Calculated properties

## parallel GaSe bilayer along the AbbA BccB → AbbA CaaC sliding path, biaxial strain of -4%, stacking sequence read from the bottom up, capital letters denote anions
optB86b-vdW results
remark: not checked against measurements; sensitive to the choice of valence shells
shear domain-wall energy per unit length in the FK model: 0.650 eV/nm
tensile domain wall energy (Frenkel-Kontorova model): 1.092 eV/nm
width of a tensile domain wall in the Frenkel–Kontorova model: 8.03 nm